First-principles data

an O vacancy with added N near the interface of amorphous Al2O3 on amorphous InGaZn4O7, 0.1 Å into the amorphous Al2O3 from interface 1 | HSE06 (remark: one site in one model; this method missed its lab check) | isotropic N-14 hyperfine coupling of the atom with the most spin (charge state 0): 26.0 MHz